Calculated properties

When CsSrN9 in C2/c, monoclinic is calculated with r2SCAN meta-GGA, the shear modulus μ is 15.9 GPa, the elastic modulus is 40.1 GPa, the Poisson's ratio (μ) is 0.26, the mass density is 3.15 g/cm3, the B is 26.3 GPa and the universal anisotropic index is 0.57.
We ran r2SCAN meta-GGA on γ-CuTi-type AgTi and found that its imaginary part of the interband dielectric function at 0.5 eV is 16, its imaginary part of the interband dielectric function at 0.75 eV is 22, its imaginary part of the interband dielectric function at 1 eV is 30, its imaginary part of the interband dielectric function at 1.25 eV is 36, its imaginary part of the interband dielectric function at 1.5 eV is 37 and its imaginary part of the interband dielectric function at 2 eV is 29.
We ran r2SCAN meta-GGA on PtIrNi2 in R-3m, rhombohedral and found that its Ni 3d contribution to N(EF) in states per eV per Ni atom is 0.73, its Ir 5d contribution to N(EF) in states per eV per Ir atom is 0.74 and its Pt 5d contribution to N(EF) in states per eV per Pt atom is 0.56.
When RuCoBaP2 in I-4m2, tetragonal is calculated with r2SCAN meta-GGA, the R at λ = 450 nm is 37 %, the R at λ = 550 nm is 41 %, the R at λ = 633 nm is 44 % and the R at λ = 650 nm is 46 %.